hybrid DFT (HSE06) run on MgAgPtZn in F-43m (remark: doubtful: it includes the strain energy of another functional's geometry) finished: ΔHf = -0.51 eV atom⁻¹
DFT-LDA run on β-Cr2N (remark: doubtful: it includes the strain energy of another functional's geometry) finished: ΔHf = -0.83 eV atom⁻¹; vs observed: formation enthalpy -26.5 kcal/mol (298 K)
rSCAN run on zirconium niobium molybdenum nitride (ZrNbMoN3) in P6_322, no. 182 finished: ΔHf = -1.13 eV atom⁻¹
DFT-LDA run on intermetallic LaMgAuAg in R3m, no. 160 finished: ΔHf = -0.54 eV atom⁻¹